Calculated properties

Crystal, Symmetry, System, Theory, Result
zinc blende GaSb, -, Ga on the Sb site neighboring a Te-for-Sb substitution, DFT-r2SCAN, "E_rel (lowest found at r = 6.13 Å, q = -1, zero at the nearest pair) 0.14 eV"
ferroelectric orthorhombic HfO₂, -, F-for-O substitution neighboring a La-for-Hf substitution, DFT-r2SCAN, "E_rel (lowest found at r = 3.26 Å, q = 0, zero at the nearest pair) 0.31 eV; E_rel (lowest found at r = 3.52 Å, q = 0, zero at the nearest pair) 0.17 eV; E_rel (lowest found at r = 4.02 Å, q = 0, zero at the nearest pair) 0.18 eV; E_rel (lowest found at r = 4.34 Å, q = 0, zero at the nearest pair) 0.04 eV; E_rel (lowest found at r = 4.46 Å, q = 0, zero at the nearest pair) 0.17 eV; E_rel (lowest found at r = 4.75 Å, q = 0, zero at the nearest pair) 0.16 eV"
CuAu-type In₀.₅Ga₀.₅As, -, "Te-for-As substitution neighboring an In monovacancy, ordered alloy", DFT-r2SCAN, "E_rel (lowest found at r = 4.8 Å, q = -2, zero at the nearest pair) 0.55 eV; E_rel (lowest found at r = 4.91 Å, q = -2, zero at the nearest pair) 0.55 eV"
3C-SiC, F-43m, Al on Si's site next to P on Si's site, DFT-r2SCAN, "E_rel (lowest found at r = 4.36 Å, q = 0, zero at the nearest pair) 0.16 eV"
diamond-cubic Ge, Fd3̄m, B at a substitutional site neighboring a Ge vacancy, DFT-r2SCAN, "E_rel (lowest found at r = 4.01 Å, q = -1, zero at the nearest pair) -0.07 eV; E_rel (lowest found at r = 4.71 Å, q = -1, zero at the nearest pair) -0.08 eV; E_rel (lowest found at r = 5.68 Å, q = -1, zero at the nearest pair) -0.06 eV"
wurtzite OZn, -, Mg-for-Zn substitution neighboring a Sn-for-Zn substitution, DFT-r2SCAN, "E_rel (lowest found at r = 4.56 Å, q = +2, zero at the nearest pair) -0.05 eV"
β-N₄Si₃, -, Ge-for-Si substitution neighboring a Ge-for-Si substitution, DFT-r2SCAN, "E_rel (lowest found at r = 3.89 Å, q = 0, zero at the nearest pair) -0.06 eV"
cubic O₃Sc₂, -, F-for-O substitution neighboring a F-for-O substitution, DFT-r2SCAN, "E_rel (lowest found at r = 3.64 Å, q = +2, zero at the nearest pair) 0.01 eV; E_rel (lowest found at r = 3.99 Å, q = +2, zero at the nearest pair) 0.16 eV; E_rel (lowest found at r = 4.2 Å, q = +2, zero at the nearest pair) 0.15 eV; E_rel (lowest found at r = 4.24 Å, q = +2, zero at the nearest pair) 0.22 eV; E_rel (lowest found at r = 4.34 Å, q = +2, zero at the nearest pair) -0.05 eV; E_rel (lowest found at r = 4.48 Å, q = +2, zero at the nearest pair) -0.08 eV"
C-type O₃Y₂, -, Al-for-Y substitution neighboring a F-for-O substitution, DFT-r2SCAN, "E_rel (lowest found at r = 4.0 Å, q = +1, zero at the nearest pair) 0.55 eV; E_rel (lowest found at r = 4.22 Å, q = +1, zero at the nearest pair) 0.62 eV; E_rel (lowest found at r = 4.47 Å, q = +1, zero at the nearest pair) 0.58 eV; E_rel (lowest found at r = 4.49 Å, q = +1, zero at the nearest pair) 0.56 eV; E_rel (lowest found at r = 4.5 Å, q = +1, zero at the nearest pair) 0.56 eV; E_rel (lowest found at r = 4.51 Å, q = +1, zero at the nearest pair) 0.58 eV"
molybdenite (MoS₂), P6₃/mmc, P-for-S substitution neighboring a S monovacancy, DFT-r2SCAN, "E_rel (lowest found at r = 4.44 Å, q = -1, zero at the nearest pair) -0.06 eV; E_rel (lowest found at r = 4.77 Å, q = -1, zero at the nearest pair) 0.03 eV"
beta-Ga2O3, C2/m, S on O's site next to Ti on Ga's site, DFT-r2SCAN, "E_rel (lowest found at r = 3.53 Å, q = +1, zero at the nearest pair) -0.38 eV; E_rel (lowest found at r = 3.65 Å, q = +1, zero at the nearest pair) -0.35 eV; E_rel (lowest found at r = 4.4 Å, q = +1, zero at the nearest pair) -0.28 eV"
wurtzite AlN, P6₃mc, O-for-N substitution neighboring a Zn-for-Al substitution, DFT-r2SCAN, "E_rel (lowest found at r = 3.08 Å, q = 0, zero at the nearest pair) 0.58 eV; E_rel (lowest found at r = 3.64 Å, q = 0, zero at the nearest pair) 0.63 eV; E_rel (lowest found at r = 4.37 Å, q = 0, zero at the nearest pair) 0.62 eV"
zinc blende AsGa, -, Si-for-Ga substitution neighboring a Ga monovacancy, DFT-r2SCAN, "E_rel (lowest found at r = 5.67 Å, q = -2, zero at the nearest pair) 0.25 eV"
bixbyite In₂O₃, Ia3̄, Ga-for-In substitution neighboring a Mo-for-In substitution, DFT-r2SCAN, "E_rel (lowest found at r = 5.08 Å, q = +3, zero at the nearest pair) 0.32 eV; E_rel (lowest found at r = 5.13 Å, q = +3, zero at the nearest pair) 0.32 eV"
CaF₂, Fm3̄m, O-for-F substitution neighboring an O-for-F substitution, DFT-r2SCAN, "E_rel (lowest found at r = 3.85 Å, q = -2, zero at the nearest pair) -0.15 eV; E_rel (lowest found at r = 4.71 Å, q = -2, zero at the nearest pair) -0.31 eV"
θ-Al₂O₃, C2/m, N-for-O substitution neighboring a N-for-O substitution, DFT-r2SCAN, "E_rel (lowest found at r = 3.98 Å, q = -2, zero at the nearest pair) -0.22 eV"